BEEF-vdW, on RPBE's structures run on rhombohedral DyMgCoNi3 (R3m, no. 160), (10-11) facet finished: adsorption energy ΔE_N calculated with the BEEF-vdW functional = -0.61 eV
BEEF-vdW, on RPBE's structures run on ThTcRuP2 (I-4m2), (001) surface finished: adsorption energy ΔE_N calculated with the BEEF-vdW functional = -1.13 eV
BEEF-vdW, on RPBE's structures run on tetragonal NdNi2Si2 (I4/mmm, no. 139), (103) facet finished: adsorption energy ΔE_N calculated with the BEEF-vdW functional = -0.76 eV
BEEF-vdW, on RPBE's structures run on hexagonal CoNiP (P-62m, no. 189), (11-21) facet finished: adsorption energy ΔE_N calculated with the BEEF-vdW functional = -0.30 eV, adsorption energy ΔE_O calculated with the BEEF-vdW functional = -0.14 eV, BEEF-vdW adsorption energy of N relative to that of O = -0.16 eV